First-principles data

[GW (G0W0 from HSE06)] Al5As5InSb (Cm, #8): theoretical band gap Eg = 1.83 eV